When Sr3P2S8 (P-3m1, no. 164) is calculated with r²SCAN, the volume is 23.9 Å3/atom. We ran r²SCAN on Hf2PSe (R3m) and found that its volume is 18.9 Å3/atom.